Calculated properties

formula & symmetry & system & functional & remark & result & experimental value \\
\hline
CdZnS2 & - & (11-20) film, about 8 Å thick (on the ordered crystal's own axes), with Te for the outermost S & HSE06@PBE & - & IP 6.46 eV & - \\
stishovite (silicon(IV) oxide) & P4$_{2}$/mnm & (001) face, 4.0 Å film & HSE06 & - & IP 8.08 eV & SiO2 (amorphous): ionisation energy = 9.4 eV \\
hexagonal-diamond germanium (11$\bar{2}$0) surface & P6$_{3}$/mmc & 8.0 Å film, hydrogen-capped & HSE06 & - & calculated direct band gap 2.372 eV & - \\
alpha-elemental chromium & - & substitutional Fe dopant (Fe$_{\mathrm{Cr}}$), 1 in 32 & PBE & doubtful & substitution energy 0.43 eV & - \\
Al$_{3}$Ga$_{2}$As$_{5}$ & R3m & - & PET-MAD-S 1.6+D3(BJ) (machine-learned potential) & - & heat of formation -0.54 eV/atom & - \\
Ti$_{3}$TaSi$_{4}$ & Pmmm & Nb-for-Ta substitution (Nb$_{\mathrm{Ta}}$), 1 in 4 & vdW-DF-C09 & - & density of electronic states g(E) within roughly 0.4 eV on either side of the Fermi level 0.604 states/eV per atom & - \\
cerium monotelluride & - & (110)-oriented slab, about 8 Å thick, with La for the outermost Ce & LDA & - & WF 2.91 eV & - \\
AlGaP$_{2}$ (11$\bar{2}$0) surface & R3m & 3.9 Å film & PET-OMat-S (machine-learned potential) & - & specific surface energy 0.65 J/m² & - \\
CdBa & Pm$\bar{3}$m & - & LAK & - & atomic volume 41.3 Å^3/atom & - \\
TiHfN$_{2}$ & P4/mmm & C-for-N substitution (C$_{\mathrm{N}}$) (next to 2 Hf and 4 Ti), 1 in 16 & PBEsol & - & unit-cell edge length a 3.096 Å; lattice parameter c 4.375 Å; average distance from the dopant site to its 6 nearest neighbors 2.161 Å; relative change in volume per atom 0.386 % & - \\
lead monoselenide & - & (001)-oriented slab, about 9 Å thick & WC & - & IP 4.54 eV & - \\
skippenite (Bi$_{2}$Se$_{2}$Te) & R$\bar{3}$m & two-dimensional crystal, 1 layer & r²SCAN+rVV10 & - & IP 6.19 eV & - \\